Q: What does GW (G0W0@r2SCAN) give for Li2ZnTiO4 (Pmn21) (start: r²SCAN)?
A: The calculated band gap is 6.78 eV.

Q: What does HSE give for Li6ZnON2 (R-3m)?
A: The calculated band gap is 2.35 eV.

Q: What does r²SCAN give for MnCoP (Pnma)?
A: The calculated band gap is 0.00 eV.

Task: estimate the r²SCAN result for KAlSeCl2 (Ima2).
Answer: calculated band gap 3.78 eV